Calculations on Ru3ZnGa2 (space group P4/mmm) with HSE06 yield a bulk modulus of 213 GPa.
With PET-OMat-S (machine-learned potential), we obtain for Mg₂SiGeP₃Bi (space group #1) a bulk modulus of 54 GPa.
With MACE-MPA-0 (machine-learned potential), we obtain for Gd₃Cu₂AgO₆ (space group #12) a bulk modulus of 113 GPa.
With GFN1-xTB (tight binding), we obtain for In2Ga3P4As (space group R3m) a bulk modulus of 68 GPa.
With vdW-DF, we obtain for Na2LiRhCl6 (space group R3) a bulk modulus of 17 GPa.
With PBEsol, we obtain for TiMoAl₄ (space group #38) a bulk modulus of 133 GPa.
Calculations on AgGa₂S₃I (space group #8) with MACE-MPA-0+D3(BJ) (machine-learned potential) yield a bulk modulus of 43 GPa.
With vdW-DF-cx, we obtain for ordered Sc₀.₅In₀.₅N (space group #160) a bulk modulus of 134 GPa.
Calculations on MgCd2Zn3Se6 (space group Cm) with PBEsol yield a bulk modulus of 56 GPa.
With PBEsol, we obtain for Ti₄Ru (space group #166) a bulk modulus of 151 GPa.
Calculations on MgCuInS₃ (space group #8) with MACE-MPA-0 (machine-learned potential) yield a bulk modulus of 59 GPa.
Calculations on LiCdTeI (space group #160) with PET-OMat-S+D3(BJ) (machine-learned potential) yield a bulk modulus of 25 GPa.
Calculations on TaSnSi₂CGe₃ (space group #8) with PET-MAD-S 1.6 (machine-learned potential) yield a bulk modulus of 78 GPa.
Calculations on HfZrCuZn (space group #99) with PBEsol yield a bulk modulus of 127 GPa.
With MACE-MPA-0 (machine-learned potential), we obtain for Sr₆Ir₃Zn₂Cd (space group #8) a bulk modulus of 23 GPa.
Calculations on Rb₄AuBr₃ (space group #65) with PET-OMAD-S (machine-learned potential) yield a bulk modulus of 13 GPa.
With HSE06, we obtain for HfTi₂Zn (space group #123) a bulk modulus of 115 GPa.
Calculations on BaPt₂As₂ (space group #139) with PET-OMAD-S (machine-learned potential) yield a bulk modulus of 86 GPa.
With LDA, we obtain for InCuSb (space group #216) a bulk modulus of 79 GPa.
With rVV10, we obtain for Ta₂NbMoS₈ (space group #25) a bulk modulus of 54 GPa.
With HSE06, we obtain for AuZnGe (space group #216) a bulk modulus of 92 GPa.
With PET-OMAD-S (machine-learned potential), we obtain for VHfWC3 (space group P-3m1) a bulk modulus of 291 GPa.
Calculations on Sn₂HfS₂Se₄ (space group #156) with rVV10 yield a bulk modulus of 35 GPa.
Calculations on CaSn₂Se₃ (space group #71) with LDA yield a bulk modulus of 58 GPa.